Computed values

* MgHfN2 [I41/amd]: r2SCAN+rVV10 net magnetic moment μ 0.00 μB per atom
* LiGaGeSe4 [I-4]: DFT (r2SCAN) ΔH_f -0.73 eV/atom
* Al2Pt2Y [I4/mmm, #139], wavelength: 633, thickness: 10: PBEsol, from the optical spectrum Drude plasma energy ħω_p 6.11 eV
* α-YSF [P4/nmm]: DFT (r2SCAN) mean phonon Γ/ω (r2SCAN, 300 K) 2.0 %, maximum directional lattice thermal conductivity at 300 K from the Boltzmann transport equation with r2SCAN 5.92 W/(m K), Λ_50 at 300 K (phonon BTE, r2SCAN) 12.6 nm, average lattice thermal conductivity κ_L at 300 K without isotope scattering (Boltzmann transport equation, r2SCAN) 5.48 W/(m K), proportion of heat-carrying phonon scattering due to four-phonon interactions in an r2SCAN BTE calculation at 300 K 6 %